{"compound": "(001)-oriented polar orthorhombic Hf₀.₅Zr₀.₅O₂ (space group Pca2_1) between short-circuited titanium-terminated TiN(111) electrodes", "system": "8 cation planes thick, ordered alloy, rock-salt TiN strained to fit the film, abrupt single-domain model, polarization counted from cubic fluorite, with Zr in place of all the outermost cations at its top interface, at the bottom electrode", "method": "r2SCAN+rVV10", "remark": "this method missed its lab check; electrons in the film probably pin an interface's barrier; includes any change in the interface's bonding", "change in electron Schottky barrier height on polarization reversal (P away from minus toward the electrode) [eV]": 0.46}